{"formula": "Rh2Ta", "sg": "#65", "case": "-1.6% (001) biaxial strain", "xc": "PET-OMAD-S (machine-learned potential)", "elastic strain energy [meV atom⁻¹]": 9.425, "avg. in-plane stress (+ = tension) [GPa]": -6.719}
{"formula": "BiLiRb2", "sg": "#63", "case": "-2% (001) biaxial strain", "xc": "PBEsol", "elastic strain energy [meV atom⁻¹]": 2.561, "avg. in-plane stress (+ = tension) [GPa]": -0.527}
{"formula": "GaInCu2S4", "sg": "#82", "case": "+1.5% [110] uniaxial strain", "xc": "r2SCAN", "elastic strain energy [meV atom⁻¹]": 1.211, "axial stress under uniaxial loading (tensile positive) [GPa]": 1.298}
{"formula": "TlCs4Cl5", "sg": "#79", "case": "-1.2% [100] uniaxial strain", "xc": "PBEsol", "elastic strain energy [meV atom⁻¹]": 0.379, "axial stress under uniaxial loading (tensile positive) [GPa]": -0.258}
{"formula": "Rb3CsTeHI", "sg": "#44", "case": "[100]–[010] shear strain: +4.5%", "xc": "PET-MAD-S 1.6 (machine-learned potential)", "elastic strain energy [meV atom⁻¹]": 1.699, "shear stress τ [GPa]": 0.276}
{"formula": "orthorhombic tridymite (SiO2)", "sg": "C2221", "case": "+0.5% biaxial strain in the (001) plane", "xc": "r²SCAN+rVV10", "elastic strain energy [meV atom⁻¹]": 0.155, "avg. in-plane stress (+ = tension) [GPa]": 0.346}
{"formula": "GaBP2", "sg": "#115", "case": "uniaxial [001] strain of +1%, laterally clamped", "xc": "PBEsol", "elastic strain energy [meV atom⁻¹]": 1.049, "axial stress under uniaxial loading (tensile positive) [GPa]": 2.247}
{"formula": "B3 aluminum arsenide", "case": "-1% (111) biaxial strain", "xc": "r2SCAN", "elastic strain energy [meV atom⁻¹]": 2.512, "avg. in-plane stress (+ = tension) [GPa]": -1.784}
{"formula": "GaAl2N2P", "sg": "Cm", "case": "+2.4% biaxial strain in the (100) plane, other dimensions held", "xc": "r2SCAN", "elastic strain energy [meV atom⁻¹]": 16.05, "avg. in-plane stress (+ = tension) [GPa]": 7.681}
{"formula": "Zn2CdSTe2", "sg": "#119", "case": "uniaxial [001] strain of +3%, laterally clamped", "xc": "Stillinger-Weber (force field)", "elastic strain energy [meV atom⁻¹]": 6.314, "axial stress under uniaxial loading (tensile positive) [GPa]": 2.459}
{"formula": "GaPSSe3", "sg": "#1", "case": "under biaxial strain of +1.5% in the (001) plane, other dimensions fixed", "xc": "PBEsol", "elastic strain energy [meV atom⁻¹]": 1.346, "avg. in-plane stress (+ = tension) [GPa]": 0.560}
{"formula": "Al2In4PSb5", "sg": "#156", "case": "-1.5% (0001) biaxial strain", "xc": "PBEsol", "elastic strain energy [meV atom⁻¹]": 4.497, "avg. in-plane stress (+ = tension) [GPa]": -1.575}
{"formula": "AlGa2ScN4", "sg": "#111", "case": "-0.8% (100) biaxial strain", "xc": "PET-OMat-S (machine-learned potential)", "elastic strain energy [meV atom⁻¹]": 0.981, "avg. in-plane stress (+ = tension) [GPa]": -1.673}
{"formula": "Al3GaAs3Sb", "sg": "#8", "case": "-1% (100) biaxial strain", "xc": "SevenNet-l3i5 (machine-learned potential)", "elastic strain energy [meV atom⁻¹]": 1.879, "avg. in-plane stress (+ = tension) [GPa]": -1.212}
{"formula": "NbSbP2O10", "sg": "#99", "case": "-1.6% (001) biaxial strain", "xc": "PET-MAD-S 1.6 (machine-learned potential)", "elastic strain energy [meV atom⁻¹]": 7.326, "avg. in-plane stress (+ = tension) [GPa]": -6.368}
{"formula": "HgTe", "sg": "F-43m", "case": "+3% uniaxial strain along [111]", "xc": "PBEsol", "elastic strain energy [meV atom⁻¹]": 5.107, "axial stress under uniaxial loading (tensile positive) [GPa]": 1.637}
{"formula": "CuInTe2 (copper indium telluride)", "sg": "#122", "case": "uniaxial [100] strain of -3%, laterally clamped", "xc": "PET-OMAD-S (machine-learned potential)", "elastic strain energy [meV atom⁻¹]": 5.385, "axial stress under uniaxial loading (tensile positive) [GPa]": -1.959}
{"formula": "HgCu2GeTe2SSe", "sg": "#8", "case": "+2.4% [001] uniaxial strain", "xc": "HSE06", "elastic strain energy [meV atom⁻¹]": 3.024, "axial stress under uniaxial loading (tensile positive) [GPa]": 1.621}
{"formula": "Ir6Zn3Al2Ga", "sg": "Immm", "case": "+3.6% shear strain between [001] and [010]", "xc": "SevenNet-l3i5 (machine-learned potential)", "elastic strain energy [meV atom⁻¹]": 4.629, "shear stress τ [GPa]": 2.981}
{"formula": "Pb2Cu2ScCa", "sg": "#164", "case": "under biaxial strain of +1.5% in the (0001) plane, other dimensions fixed", "xc": "r2SCAN", "remark": "doubtful", "elastic strain energy [meV atom⁻¹]": 5.701}
{"formula": "RbLiSnCl6", "sg": "P312", "case": "+1.6% biaxial strain in the (0001) plane, other dimensions held", "xc": "PBEsol", "elastic strain energy [meV atom⁻¹]": 1.646, "avg. in-plane stress (+ = tension) [GPa]": 0.535}
{"formula": "ZnGaScO4", "sg": "#160", "case": "+0.75% (0001) biaxial strain", "xc": "SevenNet-0+D3(BJ) (machine-learned potential)", "elastic strain energy [meV atom⁻¹]": 1.062, "avg. in-plane stress (+ = tension) [GPa]": 1.947}
{"formula": "Cu2GeS2Te", "sg": "#44", "case": "+2% [010] uniaxial strain", "xc": "SevenNet-l3i5 (machine-learned potential)", "elastic strain energy [meV atom⁻¹]": 1.698, "axial stress under uniaxial loading (tensile positive) [GPa]": 1.273}
{"formula": "hexagonal diamond Si", "sg": "P63/mmc", "case": "-1.5% biaxial strain in the (10-10) plane", "xc": "LDA", "elastic strain energy [meV atom⁻¹]": 6.103, "avg. in-plane stress (+ = tension) [GPa]": -3.337}
{"formula": "ZnCd3S3Te", "sg": "#6", "case": "+0.5% (010) biaxial strain", "xc": "Stillinger-Weber (force field)", "elastic strain energy [meV atom⁻¹]": 0.501, "avg. in-plane stress (+ = tension) [GPa]": 0.626}
{"formula": "Nb5TaAs2P4", "sg": "#44", "case": "-1% (001) biaxial strain", "xc": "PBEsol", "elastic strain energy [meV atom⁻¹]": 3.742, "avg. in-plane stress (+ = tension) [GPa]": -3.723}
{"formula": "c-boron phosphide", "case": "-3.6% (111) biaxial strain", "xc": "r²SCAN+D3(BJ)", "elastic strain energy [meV atom⁻¹]": 49.23, "avg. in-plane stress (+ = tension) [GPa]": -19.82}
{"formula": "GaInS2Se", "sg": "#8", "case": "+2.25% (001) biaxial strain", "xc": "r²SCAN+SOC", "elastic strain energy [meV atom⁻¹]": 4.901, "avg. in-plane stress (+ = tension) [GPa]": 1.344}
{"formula": "Sr2GeO4 (strontium orthogermanate)", "sg": "#139", "case": "under biaxial strain of +1.5% in the (001) plane, other dimensions fixed", "xc": "rigid-ion Morse (force field)", "elastic strain energy [meV atom⁻¹]": 4.972, "avg. in-plane stress (+ = tension) [GPa]": 3.847}
{"formula": "Cd3Zn2SSe4", "sg": "#44", "case": "-0.75% (001) biaxial strain", "xc": "r2SCAN", "elastic strain energy [meV atom⁻¹]": 0.512, "avg. in-plane stress (+ = tension) [GPa]": -0.432}
{"formula": "BeK2GeTe4", "sg": "#82", "case": "+1% (001) biaxial strain", "xc": "r2SCAN", "elastic strain energy [meV atom⁻¹]": 0.972, "avg. in-plane stress (+ = tension) [GPa]": 0.457}
{"formula": "InB3N4", "sg": "#8", "case": "under biaxial strain of +1% in the (001) plane, other dimensions fixed", "xc": "r2SCAN", "elastic strain energy [meV atom⁻¹]": 3.600, "avg. in-plane stress (+ = tension) [GPa]": 7.039}